First-principles data

MS-PBEl run on FeB-type HfSi finished: density of states within about 0.4 eV of the Fermi level = 0.261 states/eV per atom
DFT (r2SCAN) run on TiSn2NbTe8 (P3m1) (remark: doubtful: it includes the strain energy of another functional's geometry) finished: energy of formation = -0.35 eV per atom
WC run on Au₄Ti (No. 87) (remark: doubtful: the average over energy may be far from the value at the Fermi level itself, and can even change the other way) finished: density of states within about 0.2 eV of the Fermi level = 0.701 states/eV per atom
DFT-LDA run on Os3Pd4 (C2/m), on the lattice of Fe3Pd4 finished: computed band gap = 0.00 eV
SCAN run on K₃SbO₄ (No. 218), -1.5% (001) biaxial strain finished: mean electron mass = 0.49 electron masses
hybrid DFT (HSE06) run on CdZnSSe (P63mc) finished: lattice constant a = 4.093 Å, lattice constant c = 13.39 Å, density = 4.937 g/cm³, mean distance to the nearest neighbour = 2.426 Å, shortest distance from Cd to its first shell of neighbours = 2.531 Å, longest distance from Cd to its first shell of neighbours = 2.654 Å
MVS run on GaTiBr₆ (No. 148) finished: computed band gap = 0.00 eV
CHGNet 0.3.0 (machine-learned potential) run on ordered PuAs₀.₇₅P₀.₂₅ (No. 221) finished: volume = 24.1 Å³ per atom